DFT results

- Al [Fm3̄m], cleavage along a (111) plane doped with Co at Al sites, 3.63 Co per nm² or 1 per 4 primitive cells of the plane, neutral cell, cut between atomic planes 2.30 Å apart, with Co in the crystal before cleaving: r2SCAN meta-GGA (remark: estimated from the stress that remains) expansion normal to the sheet -0.21 Å